Simulation summary

With MS2, we obtain for KInP2S6 [Imm2] an electron effective mass of 0.80 electron masses.